{"formula": "wurtzite GaN", "case": "magnesium on the gallium site next to cadmium on the gallium site, charge -1, spin 1/2, about Cs symmetry, nucleus: Ga with 4 N at 1.92 to 1.97 Å, 4.43 Å from the atom with the most spin, mean of 2 alike", "xc": "r²SCAN on HSE06 geometries", "quadrupole coupling eQVzz/h of ⁶⁹Ga [MHz]": -9.82, "net spin on the atom (in its Voronoi cell) [electrons]": 0.001}
{"formula": "beta-Ga2O3", "sg": "C2/m, no. 12", "case": "sulfur on the oxygen site next to nitrogen on the oxygen site, charge 0, spin 1/2, on the O site with 3 Ga at a mean 1.91 Å and the O site with 3 Ga at a mean 1.87 Å, about C1 symmetry, nucleus: Ga with 1 N at 1.94 Å and 5 O at 1.95 to 2.14 Å, 1.94 Å from the atom with the most spin", "xc": "DD-PBE0 on HSE06 geometries", "remark": "this charge is never the stable one", "quadrupole coupling eQVzz/h of ⁶⁹Ga [MHz]": -27.7, "net spin on the atom (in its Voronoi cell) [electrons]": -0.004}